DFT results

Compound; Space group; Functional; Polycrystalline longitudinal elastic wave velocity vl [km s⁻¹]; Shear sound speed (polycrystalline) [km s⁻¹]; Debye temperature (elastic) [K]; observed
ordered In0.4Al0.6P0.2As0.8; Cm; PBEsol; 5.099; 2.818; 323.1; -
TiZr2Ga2; P4/mbm; PBEsol; 5.827; 3.409; 426.4; -
Be3ZnCd2Se3Te3; P31m; PBEsol; 4.147; 2.220; 255.8; -
Cs2NaTiBr6; Fm-3m; PET-OMat-S (machine-learned potential); 2.575; 1.423; 144.7; -
GaAlIn4P3Sb3; Pmm2; PET-MAD-S 1.6 (machine-learned potential); 4.322; 2.393; 261.5; -
Ba3La3AsP2Se3; Cm; PBEsol; 4.231; 2.417; 254.4; -
half-Heusler TiIrAs; F-43m; r2SCAN; 5.235; 2.619; 339.1; -
LiLuSeS; P1; HISS; 3.972; 2.311; 277.6; -
Y6Al2C; Fm-3m; PET-OMat-S (machine-learned potential); 5.106; 3.128; 350.0; -
Ta2VFe; P4/mmm; PBEsol; 5.059; 2.561; 350.6; -
BaO; F-43m; PBEsol; 3.701; 1.415; 162.1; BaO (rock salt, Fm-3m): longitudinal speed of sound 4.523 km/s (298 K, adiabatic, Hill average of single-crystal constants, ultrasonic pulse), transverse speed of sound 2.436 km/s (single crystal, 298 K, Hill average from single-crystal constants, ultrasonic pulse), Debye temperature 370 K (calorimetric, from very high temperature heat capacity)
ordered In0.25Al0.25Ga0.5P0.75As0.25; Pm; r2SCAN; 5.796; 3.320; 390.7; -